| compound | functional | heat of formation [eV atom⁻¹] |
|---|---|---|
| double perovskite NaLa₂RuO₆ | r2SCAN | -2.65 |